r²SCAN+rVV10 predicts that orthorhombic AgGaP2S6 in #61 has an effective mass of electrons along the crystallographic b axis of 0.40 mₑ, a conduction-band effective mass along c of 0.76 mₑ and an electron effective mass along [100] of 1.1 mₑ.
r²SCAN+rVV10 predicts that monoclinic C8H4Cu3N7 in #15 has an effective electron mass at 12° to the c direction of 16 mₑ, an effective mass of electrons along the crystallographic b axis of 27 mₑ and an electron effective mass m* along a direction tilted 12° from the reciprocal axis a* of 28 mₑ.